Computed values

Q: What does transition-state theory on rev-vdW-DF2//r²SCAN+rVV10 give for the reaction C5H13O2Si* + H2O → C5H14O3Si + H* at a full inhibitor layer of trimethoxy(propyl)silane (bound by Si(nPr)(OMe)3 → SiC5H13O2* + CH3O*; 1.7 per nm²) on bare TiN(100) surface (1.78 nm² cell, gas at 10 Pa) (remark: r2SCAN+rVV10 missed its lab check on layers' densities and losses; other bonds change too)?
A: The Arrhenius activation energy of the reaction from the adsorbed state at 250 °C is 1.53 eV, the log10 of the first-order rate constant for reaction of the adsorbed species, in s⁻¹, at 250 °C is -1.6 and the log10 of the reaction probability per surface collision at 250 °C is -13.9.

Task: estimate the transition-state theory on optB88-vdW//r²SCAN+rVV10 result for the reaction C4H10O3P* + H2O → BuPO3H2 + OH* at a full inhibitor layer of butylphosphonic acid (bound by BuPO3H2 + OH* → PC4H10O3* + H2O; 1.4 per nm²) on a-WO3 surface (4.1 OH nm⁻²) representing the native oxide of tungsten (1.46 nm² cell, gas at 10 Pa) (remark: r2SCAN+rVV10 missed its lab check on layers' densities and losses; an approximate top, which may be no true saddle; an unconfirmed saddle; one patch of a glass that a learned potential made; with estimated vibrations).
Answer: Arrhenius activation energy of the reaction from the adsorbed state at 250 °C 2.01 eV, log10 of the first-order rate constant for reaction of the adsorbed species, in s⁻¹, at 250 °C -4.1, log10(k_−1/s⁻¹) for the reverse step at 250 °C 0.6 and log10 of the reaction probability per surface collision at 250 °C -15.3

Task: estimate the transition-state theory on ωB97M-V//r²SCAN+rVV10 result for the reaction O-H* + Hf(NMe2)4 → O-Hf(NMe2)3* + HNMe2 (Hf(NMe2)4 = tetrakis(dimethylamido)hafnium) at a full inhibitor layer of FC6H4NH2 (bound by FC6H4NH2 + OH* → C6H5NF* + H2O; 3.3 per nm²), less one molecule per cell, on non-crystalline HfO2 with 6.7 surface OH groups per square nanometer (1.19 nm² cell, gas at 10 Pa) (remark: not checked against measurements; one patch of a glass that a learned potential made; with estimated vibrations).
Answer: Arrhenius activation energy of the reaction from the adsorbed state at 250 °C 0.66 eV, log10 of the first-order rate constant for reaction of the adsorbed species, in s⁻¹, at 250 °C 2.8, log10(k_−1/s⁻¹) for the reverse step at 250 °C 4.5 and log10 of the reaction probability per surface collision at 250 °C -4.9

Q: What does transition-state theory on rev-vdW-DF2//r²SCAN+rVV10 give for the reaction HfCp2Me2 → HfC11H13* + CH3* (HfCp2Me2 = bis(cyclopentadienyl)dimethylhafnium) at a full inhibitor layer of pyridine (bound by pyridine → C5H4N* + ½ H2; 4.7 per nm²) on bare Cu(111) (1.48 nm² cell, gas at 10 Pa) (remark: not checked against measurements; a structure isn't fully relaxed; a surface atom is drawn up, over an unknown barrier; from a constrained structure, not a true saddle; the inhibitors move aside, over an unknown barrier; with estimated vibrations)?
A: The Arrhenius activation energy of the reaction from the adsorbed state at 250 °C is 4.91 eV, the log10 of the first-order rate constant for reaction of the adsorbed species, in s⁻¹, at 250 °C is -35.3 and the log10 of the reaction probability per surface collision at 250 °C is -49.0.